Computed values

Within PBEsol (partly with r2SCAN force constants) + T-matrix and Boltzmann transport, Fe on C's site in 4H-SiC (P63mc) (4H polytype, quasi-cubic (k) C site, charge +2, 2 unpaired electrons, Fe relaxed off the site, no free-carrier scattering, 1e20 defects/cm³) (remark: the same calculation in r2SCAN missed its lab check on dopants that give free carriers; the defect's scattering is probably a little low; leaves out scattering by the defect's spin or reorientation; from a small supercell, whose images affect the defect strongly; rough, as it relaxed to another structure than r2SCAN's; that move may be an artifact of one k-point; sensitive to a small gap between the defect's levels) is found to have a mean phonon-defect scattering rate from the force-constant change alone (2 THz) of 1.5 ns⁻¹, a mean phonon-defect scattering rate from the force-constant change alone (3 THz) of 14 ns⁻¹, a mean phonon-defect scattering rate from the force-constant change alone (4 THz) of 180 ns⁻¹, a mean phonon-defect scattering rate from the force-constant change alone (6 THz) of 160 ns⁻¹, a mean phonon-defect scattering rate from the force-constant change alone (8 THz) of 180 ns⁻¹ and a mean phonon-defect scattering rate from the force-constant change alone (12 THz) of 170 ns⁻¹.